Calculated properties

Ta2O3I4 (C2/m), temperature: 300 | r2SCAN+rVV10 | lattice thermal conductivity along the most conductive direction at room temperature (dispersion-corrected r2SCAN) 7.9 W/(m·K) | smallest eigenvalue of the κ_L tensor at room temperature (r2SCAN-BTE) 0.47 W/(m·K) | lattice thermal conductivity anisotropy κ_max/κ_min at room temperature (dispersion-corrected r2SCAN) 16.9 | Tr(κ_L)/3 of the isotopically pure material at room temperature (BTE, r2SCAN functional) 3.15 W/(m·K) | mean fractional phonon linewidth ⟨Γ/ω⟩ at room temperature from vdW-corrected r²SCAN 2.6 % | Wigner coherence term as a fraction of the total lattice thermal conductivity at room temperature (r2SCAN, Boltzmann transport) 3 %
HfSe3 (P2_1/m), temperature: 300 | r2SCAN+D4 | lattice thermal conductivity along the most conductive direction at room temperature (dispersion-corrected r2SCAN) 8.3 W/(m·K) | smallest eigenvalue of the κ_L tensor at room temperature (r2SCAN-BTE) 0.72 W/(m·K) | lattice thermal conductivity anisotropy κ_max/κ_min at room temperature (dispersion-corrected r2SCAN) 11.5 | Tr(κ_L)/3 of the isotopically pure material at room temperature (BTE, r2SCAN functional) 4.49 W/(m·K) | mean fractional phonon linewidth ⟨Γ/ω⟩ at room temperature from vdW-corrected r²SCAN 2.3 % | Wigner coherence term as a fraction of the total lattice thermal conductivity at room temperature (r2SCAN, Boltzmann transport) 2 %
Tb4O3Cl6 (P-31m), temperature: 300 | r2SCAN+rVV10 | lattice thermal conductivity along the most conductive direction at room temperature (dispersion-corrected r2SCAN) 5.2 W/(m·K) | Tr(κ_L)/3 of the isotopically pure material at room temperature (BTE, r2SCAN functional) 3.66 W/(m·K) | relative weight of four-phonon processes in the scattering of heat-conducting phonons at room temperature (r2SCAN Boltzmann transport) 17 % | phonon MFP at 50% of cumulative κ_L at room temperature from the Boltzmann transport equation with r2SCAN 21.6 nm
TaOICl (C2/m), temperature: 300 | r2SCAN+rVV10 | lattice thermal conductivity along the most conductive direction at room temperature (dispersion-corrected r2SCAN) 17.6 W/(m·K) | smallest eigenvalue of the κ_L tensor at room temperature (r2SCAN-BTE) 0.84 W/(m·K) | lattice thermal conductivity anisotropy κ_max/κ_min at room temperature (dispersion-corrected r2SCAN) 21.0 | Tr(κ_L)/3 of the isotopically pure material at room temperature (BTE, r2SCAN functional) 10.47 W/(m·K) | mean fractional phonon linewidth ⟨Γ/ω⟩ at room temperature from vdW-corrected r²SCAN 1.3 % | Wigner coherence term as a fraction of the total lattice thermal conductivity at room temperature (r2SCAN, Boltzmann transport) 1 %
AlSiTe3 (P-31m), temperature: 300 | r2SCAN+D4 | lattice thermal conductivity along the most conductive direction at room temperature (dispersion-corrected r2SCAN) 6.5 W/(m·K) | lattice thermal conductivity anisotropy κ_max/κ_min at room temperature (dispersion-corrected r2SCAN) 6.5 | Tr(κ_L)/3 of the isotopically pure material at room temperature (BTE, r2SCAN functional) 4.81 W/(m·K) | mean fractional phonon linewidth ⟨Γ/ω⟩ at room temperature from vdW-corrected r²SCAN 2.0 % | relative weight of four-phonon processes in the scattering of heat-conducting phonons at room temperature (r2SCAN Boltzmann transport) 8 % | phonon MFP at 50% of cumulative κ_L at room temperature from the Boltzmann transport equation with r2SCAN 55.8 nm
PtHfSe2S2 (R-3m) | r2SCAN+D4 | lattice thermal conductivity along the most conductive direction at room temperature (dispersion-corrected r2SCAN) 38.6 W/(m·K) | relative weight of four-phonon processes in the scattering of heat-conducting phonons at room temperature (r2SCAN Boltzmann transport) 8 %
alphaII-VO(PO4), temperature: 300 | r2SCAN+rVV10 | lattice thermal conductivity along the most conductive direction at room temperature (dispersion-corrected r2SCAN) 13.5 W/(m·K) | smallest eigenvalue of the κ_L tensor at room temperature (r2SCAN-BTE) 2.77 W/(m·K) | lattice thermal conductivity anisotropy κ_max/κ_min at room temperature (dispersion-corrected r2SCAN) 4.9 | Tr(κ_L)/3 of the isotopically pure material at room temperature (BTE, r2SCAN functional) 9.93 W/(m·K) | mean fractional phonon linewidth ⟨Γ/ω⟩ at room temperature from vdW-corrected r²SCAN 1.4 % | Wigner coherence term as a fraction of the total lattice thermal conductivity at room temperature (r2SCAN, Boltzmann transport) 3 %
NdLuO2Br2 (P4mm), temperature: 300 | r2SCAN+rVV10 | lattice thermal conductivity along the most conductive direction at room temperature (dispersion-corrected r2SCAN) 4.8 W/(m·K) | Tr(κ_L)/3 of the isotopically pure material at room temperature (BTE, r2SCAN functional) 3.44 W/(m·K) | relative weight of four-phonon processes in the scattering of heat-conducting phonons at room temperature (r2SCAN Boltzmann transport) 15 % | phonon MFP at 50% of cumulative κ_L at room temperature from the Boltzmann transport equation with r2SCAN 5.5 nm
HfTiCl4 (Pmmn), temperature: 300 | r2SCAN+D4 | lattice thermal conductivity along the most conductive direction at room temperature (dispersion-corrected r2SCAN) 29.7 W/(m·K) | lattice thermal conductivity anisotropy κ_max/κ_min at room temperature (dispersion-corrected r2SCAN) 31.7 | Tr(κ_L)/3 of the isotopically pure material at room temperature (BTE, r2SCAN functional) 17.71 W/(m·K) | phonon MFP at 50% of cumulative κ_L at room temperature from the Boltzmann transport equation with r2SCAN 83.4 nm
PdZrSe2S2 (R-3m), temperature: 300 | r2SCAN+rVV10 | lattice thermal conductivity along the most conductive direction at room temperature (dispersion-corrected r2SCAN) 24.4 W/(m·K) | lattice thermal conductivity anisotropy κ_max/κ_min at room temperature (dispersion-corrected r2SCAN) 21.3 | Tr(κ_L)/3 of the isotopically pure material at room temperature (BTE, r2SCAN functional) 17.52 W/(m·K) | mean fractional phonon linewidth ⟨Γ/ω⟩ at room temperature from vdW-corrected r²SCAN 2.5 % | relative weight of four-phonon processes in the scattering of heat-conducting phonons at room temperature (r2SCAN Boltzmann transport) 9 % | phonon MFP at 50% of cumulative κ_L at room temperature from the Boltzmann transport equation with r2SCAN 71.9 nm